DFT results

| compound | symmetry | system | functional | longest I bond length in the first coordination shell [Å] | ε_zz (z normal to the (001) plane) [%] |
|---|---|---|---|---|---|
| CsRbI₈ | #7 | +1% biaxial strain in the (001) plane | DFT (PBE) | 3.283 | -0.735 |